Compound; System; Theory; Remark; Result
gaseous OsI; name: osmium monoiodide; PBE0-D3(BJ)//ωB97X-D3(BJ); "not checked against measurements; includes a large, rough spin-orbit shift"; "adiabatic ionisation potential (AIP) 8.14 eV; adiabatic electron affinity 1.88 eV"
amorphous In-Ga-Zn oxide (In:Ga:Zn = 2:3:1); "Ga atom (neighbours O at 1.86, 1.91, 1.93 and 2.16 Å; nearest metal Ga at 2.96 Å; 1.78 Å from the defect) with the most spin in its sphere at an O vacancy (charge +1; the missing O was bonded to 1 In, 2 Ga and 1 Zn; nearest metals Ga at 1.8 Å, Ga at 2.3 Å, In at 2.3 Å, Zn at 2.8 Å and Ga at 3.4 Å)"; LAK on r2SCAN geometries; "not checked against measurements; a learned potential made the glass; the isotropic part lacks core polarization; this form is never the stable one in HSE06"; "A_iso(⁶⁹Ga) 1633 MHz; ⁶⁹Ga principal hyperfine coupling (smallest in magnitude) 1568 MHz; intermediate-magnitude principal component of the gallium-69 hyperfine interaction 1568 MHz; gallium-69 principal hyperfine parameter A of largest magnitude 1762 MHz"
hydroxylated monoclinic HfO2(-111), with 2.3 terminal OH and 2.3 bridging OH per nm²; "Si atom (in Cl5Si2; bonded to 3 Cl and Si, and to O of the surface) of reacted Si2Cl6 (split into Cl5Si2 (on Hf and O) and Cl (on Hf)), coverage 0.76 per nm²"; PBEsol ΔSCF on r2SCAN+rVV10 geometries; "its lab check passed, but had no case like this; other products may be lower"; Si 2p3/2 core ionization energy (relative to the vacuum level of the surface with no adsorbate, calibrated using one experimental peak) 107.40 eV
MoNI₂ on β-Mo₂N(001) with both Mo and N atoms in the terminating layer; -; rev-vdW-DF2; some starts fell apart, so it may be short-lived; "Bader charge on the adsorbate (net) -1.22 e; ΔΦ upon adsorption (1 adsorbate per 1.08 nm²) -0.01 eV; highest harmonic vibrational frequency of the adsorbate 729 cm-1"
interstitial O in amorphous In-Ga-Zn oxide (In:Ga:Zn = 1:1:2); mean over sites, Fermi level at the conduction band minimum, against ½O2; HSE06; "a learned potential made the glass; not checked against measurements, and a related check on crystals missed"; "energy required to form the defect in charge state 0 0.92 eV; energy required to form the defect in charge state -2 -1.09 eV"
amorphous gallium-zinc oxide (2:1 Ga:Zn); "Ga atom (neighbours O at 1.86, 1.97, 1.99 and 1.99 Å; H at 1.62 Å; nearest metal Ga at 2.69 Å; 1.62 Å from the defect) at an O vacancy holding one H (charge -1; as H on metal; the missing O was bonded to 3 Ga; nearest metals Ga at 1.8 Å, Ga at 2.4 Å, Ga at 2.5 Å, Ga at 2.6 Å and Zn at 3.0 Å)"; HSE06 ΔSCF on r2SCAN geometries; "not checked against measurements; a learned potential made the glass; metals trap two of the electrons, and in HSE06 such forms are almost never as stable as charge +1; without the cell's charged background, about 0.2 eV higher per unit of positive charge"; gallium 2p core-level binding energy minus its mean value in the film without defects -0.89 eV
5-atom Cu cluster on the bare NiAl(110) surface; lowest total energy among the structures sampled, no cluster-surface reaction; RPBE; the same calculation in r2SCAN+rVV10 missed its lab check; "−E_form per atom of the adsorbed cluster, relative to isolated adatoms (positive = stable) 0.16 eV; detachment energy of one atom to an isolated adatom 0.34 eV; E/atom above the bulk metal 0.30 eV; binding energy per atom relative to free atoms (positive = bound) 2.74 eV; fragmentation energy, N → 3 + 2 atoms, both fragments adsorbed 0.41 eV"
Lu-doped polar orthorhombic Hf₀.₅Zr₀.₅O₂ (Pca2₁) with Lu on 6.25% of cation sites and charge-compensating vacancies on 1.56% of O sites; one Hf₁₅Zr₁₅Lu₂O₆₃ quasi-random supercell as a single-domain (001) film, equibiaxial strain of +2%, Voigt axes set with 1 on the long axis and 3 on the polarization vector counted from the fluorite structure; LDA; not checked against measurements; effective thin-film piezoelectric coefficient d33,f (substrate-clamped, along the surface normal) -5.64 pm/V